Computed values

1. Mn3CrTe6 (manganese chromium telluride) (space group P-31c, trigonal): r2SCAN magnetic moment 1.50 μB per atom
2. TiGa3Si2 (titanium gallium silicide) (space group Pmmn, orthorhombic): r2SCAN magnetic moment 0.00 μB per atom